First-principles data

| formula | case | functional | remark | result |
|---|---|---|---|---|
| H interstitial in amorphous Ga-Zn-O (Ga:Zn = 1:2) | 156-atom sample no. 1 | HSE06 (relaxed in HSE06) + transition-state theory with r²SCAN prefactors | a learned potential made the glass; the activation energy is too high, to judge by measurements | log₁₀(D / cm² s⁻¹) in charge state +1 at 100 °C -18.2; log₁₀(D / cm² s⁻¹) in charge state +1 at 200 °C -14.8; log₁₀(D / cm² s⁻¹) in charge state +1 at 300 °C -12.5; log₁₀(D / cm² s⁻¹) in charge state +1 at 400 °C -11.0 |
| an O vacancy holding one H in amorphous In-Ga-Zn oxide (In:Ga:Zn = 10:1:1) | mean over sites | HSE06 | a learned potential made the glass; not checked against measurements | reaction energy (eV/H) for vacancy filling from gaseous H2, empty q = 0, filled q = +1, Fermi level pinned at the CBM, negative = favorable -0.57 eV; reaction energy (eV/H) for vacancy filling from gaseous H2, empty q = +2, filled q = +1, Fermi level pinned at the CBM, negative = favorable -0.03 eV |